tetragonal BaZn$_3$Ga in I4mm, tetragonal, neutral Zn self-interstitial (Zn$_\text{i}$), 25-atom supercell, elemental reference states / HSE06 hybrid DFT (remark: doubtful: it includes the strain energy of another functional's geometry) / defect formation enthalpy ΔH$_f$: 1.12 eV
Cd5ZnSe5Te in P3, neutral Cd vacancy (site 1 of 3), 36-atom cell, from the pure elements / MACE-MPA-0+D3(BJ) (machine-learned potential) / defect formation enthalpy ΔH$_f$: 1.70 eV